Calculated properties

Al4N2PSb (Pm, No. 6)
functional: SevenNet-0 (machine-learned potential)
volume per atom: 16.5 A^3/atom

Ru2CoAl4 (R-3m, No. 166)
functional: rev-vdW-DF2
ΔE_f: -0.48 eV atom⁻¹

CdMg4S2Se3 (R3m)
functional: DFT-PBEsol
bulk modulus B_0: 52 GPa

Re2CoSn3 (Cmmm, No. 65)
functional: LDA (VWN)
mean density of states in a window of roughly ±0.2 eV centred on E_F: 0.865 states/eV per atom

VMoWS4 (Cm, No. 8)
functional: DFT (r2SCAN)
remark: not the ground state
magnetic moment: 0.41 μB/atom

SrNi2As2 (I4/mmm, No. 139), -1.5% biaxial strain parallel to (100)
functional: optB88-vdW
mean density of states in a window of roughly ±0.2 eV centred on E_F: 0.591 states/eV per atom
total energy per atom referenced to zero strain: 3.393 meV atom⁻¹
mean in-plane stress σ_∥ (positive = tensile): -2.107 GPa

wurtzite AlN, uniaxial strain ε = +2% along [0001]
functional: hybrid DFT (HSE06)
calculated direct gap E_g,dir: 5.599 eV
experimental value: unstrained AlN (adamantine, P63mc): band gap = 6.2 eV (300 K)

Te2Se (R3m, No. 160), P = 1 GPa
functional: r2SCAN+D3(BJ)
calculated E_gap: 0.54 eV

Nb2Mo4IrPt (Pmmm)
functional: hybrid DFT (HSE06)
mean density of states in a window of roughly ±0.2 eV centred on E_F: 0.914 states/eV per atom

Pd4Te3Se5 (P3m1, No. 156)
functional: DFT (LDA)
mean density of states in a window of roughly ±0.4 eV centred on E_F: 0.420 states/eV per atom

ErAl2 (P6/mmm)
functional: PET-OMat-S (machine-learned potential)
bulk modulus B_0: 78 GPa

L12 NbAl3
functional: vdW-DF3-opt2
remark: without LO-TO splitting
ω_max(Γ): 339 cm^-1

Mg3Ca (Pm-3m), on the lattice of Mg3Y
functional: WC
remark: doubtful
mean magnitude of the group velocity on the Fermi surface: 7.051 10⁵ m/s

CsKH2S2 (Pm, No. 6)
functional: vdW-DF3-opt2
remark: doubtful
m_h* (harmonic average over directions): 1.005 mₑ

ScAl5N6 (P3m1, No. 156)
functional: PET-OMAD-S (machine-learned potential)
ΔE_f: -1.49 eV atom⁻¹

NbRuBi (F-43m)
functional: DFT (r2SCAN)
crystal density: 10.84 g/cm3
mean nearest-neighbor separation: 2.716 angstrom
cell parameter a: 6.273 angstrom
average of the 4 shortest interatomic distances from the Bi site: 2.716 angstrom